According to LAK on r2SCAN geometries, an O atom (bonded to 3 In at 2.04 to 2.13 Å) (the lower in coupling of 2 such) in low-density amorphous structure of InGaZnO4 at 4.75 grams per cubic centimetre (melt-quench model no. 4, without defects) (remark: such values missed their lab check; a learned potential made the glass; the sign means little, as η is near 1) has a quadrupole coupling C_Q of ¹⁷O of -3.04 MHz.